First-principles data

defect complex of an oxygen vacancy and an added hydrogen atom near the a-SiO2/a-InGaZnO4 heterointerface, within non-crystalline InGaZnO4, 6.4 Å from interface no. 1 by r2SCAN (remark: one site in one model; a nearby site is lower; a lower state of another sort isn't counted; a lower structure may be missing; the passivant doesn't stay bonded at the defect; binding against interstitial H probably comes from the glass's unlike sites, not an attraction; includes a wider rearrangement of the stack; an unsure charge correction; not checked against measurements) → E_b (positive if bound) vs. interstitial H 6.0 Å into amorphous InGaZnO4, E_F at mid-gap of amorphous InGaZnO4 0.74 eV